Calculated properties

crystal; system; method; remark; free energy of activation ΔG_act (25 °C, max. rise from reactants or any prior minimum) [kJ mol⁻¹]; per-bond log10 TST rate (rate in s⁻¹) for 1 M preassociated etchant at T = 25 °C
Si-N bond breaking in silicon nitride (modeled by the cluster Si(NH2)2(OH)-N(SiH3)2) by an aqueous F⁻/NH4⁺ etchant; microsolvated by 3 additional H2O, c(preassociated etchant) = 1 mol/L, associative path; ωB97M-V/C-PCM//B3LYP-D4; "this method missed its lab check; probably overstates the barrier, as another protonated group would leave first; ωB97M-V's Si-N barriers are far below those from measured etch rates"; 76.4; -0.6